Computed values

With DFT (r2SCAN), we obtain for the (113) surface of GaTiTaO6 (Pna21) a surface energy of 1.30 J/m2.